Calculated properties

| compound | space group | case | theory | remark | formation energy from the elements [eV/atom] |
|---|---|---|---|---|---|
| La<sub>2</sub>TiZnAs<sub>2</sub>O<sub>2</sub> | P-4m2, tetragonal | - | GAM | - | -1.5 |
| HfTiN2 | Pmmn | - | MS2 | doubtful: it includes the strain energy of another functional's geometry | -1.8 |
| Nb3TiSi2Sn2 | P-3m1 | P-3m1 order with 5% unlike pairs | HSE | doubtful: it includes the strain energy of another functional's geometry | -0.3 |
| ZrIr<sub>2</sub>Si<sub>2</sub> | I4/mmm, tetragonal | - | LDA | - | -0.9 |
| Sr2CuAuIn4 | Amm2 | - | GGA-PBEsol | - | -0.4 |
| Ru3NiSi4 | R3 | - | vdW-DF2 | doubtful: it includes the strain energy of another functional's geometry | -0.2 |
| W<sub>2</sub>Re<sub>2</sub>Se<sub>5</sub>Te<sub>3</sub> | P3m1, trigonal | - | TM | doubtful: it includes the strain energy of another functional's geometry | -0.2 |
| NiRhAl2 | Fm-3m | - | LDA | - | -0.9 |
| CaNiCoC<sub>2</sub> | I-4m2, tetragonal | - | RPA@r²SCAN | - | 0.2 |
| Hf<sub>2</sub>WNi<sub>4</sub>Ge<sub>4</sub> | Immm, orthorhombic | - | AM05 | doubtful: it includes the strain energy of another functional's geometry | -0.5 |
| ZrMoNi<sub>2</sub>Si<sub>4</sub> | P4mm, tetragonal | - | GGA-PBEsol | - | -0.6 |
| RuCo<sub>2</sub>NiAl<sub>2</sub> | P3m1, trigonal | - | GAM | doubtful | -0.3 |